First-principles data

| Formula | System | Theory | Remark | Result |
|---|---|---|---|---|
| dimerized Si(100) (2×1) with a monolayer of F, one on each dimer atom | Cl atom (bonded to Si of the surface) of reacted HfCl4 (split into Cl3FHf (with F from the slab, on F) and Cl (on Si)), coverage 0.85 × 10¹⁴ cm⁻² | HSE06 ΔSCF on r²SCAN+rVV10 geometries | not checked against measurements; other products may be lower | Cl 2p3/2 XPS chemical shift referenced to the Cl atom bonded to Hf in the free HfCl4 molecule -1.08 eV |
| the reaction SiHBr3* → SiHBr2* + Br* on Si-terminated tetragonal MoSi2(112) | - | harmonic transition-state theory on r²SCAN+rVV10//rev-vdW-DF2 | the same calculation in rev-vdW-DF2 missed its lab check on barriers | lg(k_fwd/s⁻¹) at 200 °C 8.0; lg(k_fwd/s⁻¹) at 300 °C 8.8; lg(k_fwd/s⁻¹) at 400 °C 9.3; 300 °C reverse rate constant per site at unit coverages, log10(k/s⁻¹) -5.0; log10 of the reactive sticking probability at 300 °C -3.8 |
| one Cr atom on a free-standing octahedral (1T) HfS2 monolayer missing one S atom from its upper face | landing site when arriving from above | r²SCAN+rVV10 | - | net Bader charge of Cr 0.34 e; Hirshfeld moment on Cr 4.35 μ_B; M_tot 4 μ_B; shortest Cr-S distance 2.52 Å; shortest Cr-Hf distance 2.91 Å |
| clean Ru(0001) surface | tetrakis(dimethylamido)hafnium adsorbed on a full inhibitor layer of 1,3-dimethylimidazol-2-ylidene (bound by IMe → C5H7N2* + ½ H2; 3.8 per nm²), slab cell with a surface area of 1.57 nm² | optB88-vdW//r²SCAN+rVV10 | not checked against measurements | adsorption energy of the intact molecule, negative when bound -0.87 eV |
| InGaZnO4 (amorphous) | O atom (bonded to 1 In and 2 Zn at 1.87 to 2.04 Å), quenched, defect-free, sample ID 7 | HSE06 on r²SCAN geometries | such values missed their lab check; a learned potential made the glass; the sign means little, as η is near 1 | ¹⁷O QCC (C_Q) -3.38 MHz |
| clean (100) surface of TiN | surface N atom (bonded to 5 Ti, and to Al of the adsorbate; 0.1 Å above the adsorbate-free surface's top heavy atom) beside intact adsorbed AlMe2(OiPr), coverage 0.86 × 10¹⁴ cm⁻² | r²SCAN on r²SCAN+rVV10 geometries | - | ground-state QTAIM charge of N -2.00 e; q_Bader(N) with the core hole (hole charge included) -1.62 e |
| the gas-phase dissociative ionization e⁻ + GeH2(NH2) → GeH(NH2)⁺ + H + 2 e⁻ | - | r²SCAN-D4//ωB97X-D3(BJ) | not checked against measurements | 0 K thermochemical threshold energy 10.44 eV |
| t-ZrO2 | Re_Zr | DD-RSH-CAM | - | zero-phonon line for electron capture in charge state +2 3.46 eV; Franck-Condon shift d_FC for capture of an electron by a center of charge +2 0.96 eV; mean phonon energy ħω for electron capture at q = +2 90 meV; classical ΔE_b for nonradiative electron capture at charge +2 1.63 eV; emission peak energy for radiative electron capture in charge state +2 2.50 eV; spectral width of the emission at T = 300 K (e⁻ capture, initial q = +2) 0.71 eV |
| ZrO2 in the tetragonal P42/nmc phase with 3.12% strontium and 3.12% molybdenum substitution on the cation sublattice | relaxed lattice parameters and positions (zero stress), one Zr30SrMoO64 SQS, no configurational averaging | DFT (LDA) | not checked against measurements | one third of the trace of the optical dielectric tensor 5.61 |
| amorphous Al2O3 surface with an OH density of 7.2 nm⁻² | GaCl3 adsorbed, lateral cell area 1.11 nm², under 10 Pa of gas | transition-state theory on HSE06-D3(BJ)//r²SCAN+rVV10 | not checked against measurements; includes a surface proton's move; one patch of a glass that a learned potential made; the slab has a lower form | log10 of the equilibrium site occupancy (fraction of sites) by the intact molecule at 250 °C, neglecting reactions 0.0 |
| gas-phase dissociative ionization e⁻ + ZrCpF2 → ZrF2 + Cp⁺ + 2 e⁻ | - | PBE0-D3(BJ)//ωB97X-D3(BJ) | not checked against measurements; a ground state's spin is unsure | 0 K thermochemical threshold energy 12.82 eV |
| CH3OH* + F* → CH3O* + HF* step on the (110) surface of Mo | - | harmonic transition-state theory on optB88-vdW//rev-vdW-DF2 | the same calculation in rev-vdW-DF2 missed its lab check on barriers; a lower minimum lies just before the saddle | lg(k_f/s⁻¹) at 200 °C, site-normalised, unit coverages 8.7; lg(k_f/s⁻¹) at 300 °C, site-normalised, unit coverages 9.5; lg(k_f/s⁻¹) at 400 °C, site-normalised, unit coverages 10.0 |
| P21/c-HfO2 | ε_xx = ε_yy = +2% referred to the polar phase's (111) plane, this phase's own lowest-energy orientation | r²SCAN+rVV10 | - | mean q_B(Hf) 2.72 e; mean q_B(O) -1.36 e |
| originally pristine α-quartz SiO2(0001) siloxane surface that has adsorbed 7.0 HBr per square nanometer | removal of one surface atom as H2O(g), A = 1.44 nm² per surface cell | RPBE//r²SCAN+rVV10 | not checked against measurements; a rebuilt layer, which a real surface needn't reach; an upper bound | E_rem, lowest value among the sites found, any ligands sourced from the surface 0.20 eV |
| the reaction Al(CH3)Cl* → AlCl* + CH3* on Al-terminated RuAl(100) | - | rev-vdW-DF2 | this method missed its lab check | forward barrier E_a,fwd, referenced to the adsorbed reactant 0.65 eV |
| technetium–gold neutral-atom pair in isolation | lowest electronic state located, positive if the negative end points away from Au | scalar-relativistic r²SCAN | - | dipole moment at a separation of 1.5 Å -0.78 D; dipole moment at a separation of 1.6 Å -0.33 D; dipole moment at a separation of 1.8 Å -0.40 D; dipole moment at a separation of 2 Å -0.68 D; dipole moment at a separation of 2.2 Å -1.17 D |